First-principles data

* SiO2(101) surface (α-cristobalite) bearing 4.9 OH/nm² as single silanols, reaction O-Ru(C5H5)(CO)2* + H2O → O-Ru(OH)(CO)2* + CpH (co-reactant's ligand exchange; following O-H* + RuCpEt(CO)2 → O-Ru(C5H5)(CO)2* + C2H6; the grafted Ru is bonded to one O of the surface), 1.63 nm² simulation cell: RPBE//r2SCAN+rVV10 (remark: r2SCAN+rVV10 missed its lab check on barriers) transition-state energy relative to the adsorbed state 1.44 eV, transition state energy with respect to the isolated reactants 1.29 eV, activation energy of the reverse reaction starting from the adsorbed products 0.36 eV, maximum uphill energy along the full pathway through desorption, from any state to any later one 1.81 eV
* intermediate of the gas-phase protolysis Ru(EtCp)(dmpd) + HI → Ru(EtCp)I + Hdmpd, singlet, whose only reacting bonds are the old Ru-C and the new H-C; Hdmpd: 2,4-dimethyl-1,3-pentadiene, dmpd: 2,4-dimethylpentadienyl: r2SCAN-D4//ωB97X-D3(BJ) (remark: not checked against measurements) relative enthalpy at 298 K (vs. separated reactants) -13.5 kJ/mol
* surface reaction cyclo[CH(SiI2)CHCHCHCH](ads) → cyclo[CH(SiI)CHCHCHCH](ads) + I(ads) on PtSi(011) (Si termination, b < a < c setting): RPBE//rev-vdW-DF2 energy barrier for the surface reaction from the adsorbed initial state 0.35 eV
* gas-phase formation of Sn(HCOO)Cl3 and HCl from SnCl4 and HCOOH by protonolysis: ωB97X-D3(BJ) length of the newly formed Sn–O bond in the first product 2.08 Å, Mayer bond order between the newly bonded Sn and O atoms in the first product 1.04, Hirshfeld stockholder charge on the first product's tin atom 0.61 e, length of the newly formed H–Cl bond in the second product 1.28 Å, Mayer bond order (MBO) of the newly formed H–Cl bond in the second product 0.99
* Si-H bond breaking in SiF3-H (etch species: HF2⁻, solvent: water), microsolvated by 3 extra waters, 1 mol/L etchant, associative route: DLPNO-CCSD(T)/CBS//B3LYP-D4 plus ωB97M-V/SMD solvation (remark: this method missed its lab check; the change with temperature is unreliable; rough, as its top isn't a saddle) log10 of the reaction rate per bond in 1/s from the Eyring equation at 80 °C with 1 M etchant 6.9
* the aqueous cleavage of the Si-O bond of Si(OSiH3)2F-OSiH3 (a cluster model of SiO2) by NH3, 3 further explicit waters, etchant at 1 mol/L, an alternative to the lowest path found, associative path: ωB97M-V/C-PCM//B3LYP-D4 (remark: this method missed its lab check; the vibrations don't confirm a saddle) effective activation Gibbs energy at 25 °C (maximum rise above the lowest preceding minimum, reactants included) 88.3 kJ/mol
* GaAs in F-43m, equitriaxial tensile stress state: GGA-PBEsol (remark: not checked against measurements) first-peak true stress of the perfect crystal under hydrostatic tensile loading 10.6 GPa, nominal mean linear strain at the stress peak 14 %
* amorphous Al2O3 with 7.2×10¹⁴ OH/cm², reaction O-H* + CoCp(CO)2 → O-Co(CO)2* + CpH (CoCp(CO)2 = dicarbonyl(cyclopentadienyl)cobalt), lateral cell area 1.11 nm², under 10 Pa of gas: transition-state theory on ωB97M-V//r2SCAN+rVV10 (remark: r2SCAN+rVV10 missed its lab check on sticking probabilities; includes a surface proton's move; one patch of a glass that a learned potential made; the slab has a lower form) log10 of the net rate per site in s⁻¹ at 150 °C, ignoring competing reactions -11.0, log10 of the net rate per site in s⁻¹ at 250 °C, ignoring competing reactions -9.1, log10 of the net rate per site in s⁻¹ at 350 °C, ignoring competing reactions -7.8, log10 of the net rate per site in s⁻¹ at 450 °C, ignoring competing reactions -6.9
* rs-MgO, epitaxial (001) film, -2% in-plane biaxial strain, I4/mmm symmetry: GGA-PBEsol (remark: not checked against measurements) lowest Γ-point optical phonon frequency (16-atom cell, no LO-TO splitting) 271 cm^-1, highest long-wavelength optical phonon frequency (16-atom cell, no longitudinal-transverse splitting) 584 cm^-1
* InAl7N8 in Cm, Hf substituting for In (Hf_In), ordered alloy: DD-RSH-CAM (remark: spin-orbit coupling matters here, and is left out; less sure for a partly filled d or f shell; this method missed its lab check) (+/0) CTL above the VBM 5.15 eV, (+/0) CTL below the CBM 0.08 eV
* Mo3Si in Pm-3n, V_Mo-V_Si divacancy: r²SCAN (remark: this method missed its lab check on diffusion in compounds) effective E_f of the defect in stoichiometric material at 300 °C 5.19 eV
* MoOCl3(ads) on Mo(110): RPBE//rev-vdW-DF2 (remark: the same calculation in rev-vdW-DF2 missed its lab check; some starts fell apart, so it may be short-lived) adsorbate binding energy (negative = attractive) -3.18 eV, formation energy ΔEf with respect to solid molybdenum and gaseous HCl, H2O and H2 -3.82 eV
* amorphous oxide with a metal composition of In:Ga:Zn = 1:1:4, O atom (bonded to 1 In and 3 Zn; 3.59 Å from the defect) at an O vacancy (charge +2; the missing O was bonded to 1 In and 3 Zn; nearest metals In at 2.0 Å, Zn at 2.4 Å, Zn at 2.4 Å, Zn at 2.5 Å and Zn at 3.1 Å): LAK on r2SCAN geometries (remark: such values missed their lab check; a learned potential made the glass; the sign means little, as η is near 1) NQCC C_Q for ¹⁷O 2.27 MHz
* gas-phase reaction Ru(CH2CHCH2)2(cod) → Ru(cod) + CH2CHCH2CH2CHCH2, cod: 1,5-cyclooctadiene: PBE0-D3(BJ) (remark: the same calculation in ωB97M-V missed its lab check on main-group barriers; the saddle lies below the separated products) activation enthalpy ΔH‡ at 298 K, one step 238.8 kJ/mol, single-step activation entropy at 298 K and 1 bar 10 J/(mol K)
* gas-phase reaction Si2H5Cl⁻ → SiH3SiHCl + H⁻, parent molecule: chlorodisilane: ωB97M-V//ωB97X-D3(BJ) (remark: not checked against measurements) ΔE_diss(0 K) 3.15 eV
* monoclinic HfO2 in P21/c, In on Hf's site next to N on O's site, charge +4, at a 3-fold site of O, C1 symmetry: RPBE at r2SCAN's lattice (remark: the structure may be metastable in r2SCAN) average N–O bond length over 2 bonds to the defect N 1.283 Å